First-principles data

Formula	Symmetry	System	Functional	Remark	Result
Mg₂Ag	I4/mmm	Cd at the Mg position (CdMg), sublattice concentration 1/18	r²SCAN	doubtful	density of states within about 0.4 eV of the Fermi level 0.198 states/eV per atom
ZrTiO4	P21/m	neutral O vacancy (site 1 of 4), 24-atom cell, from the pure elements	PBE	doubtful: it includes the strain energy of another functional's geometry	defect formation energy 5.92 eV
GaSe	-	neutral Ga on the Se site (GaSe) in a sheet, 36-atom supercell	PBE	doubtful	net spin moment of the cell 1 μB
Sc2Sn2O7	Fd-3m	neutral Sc interstitial, 44-atom cell	PBEsol	-	largest shift of a host atom 0.423 Å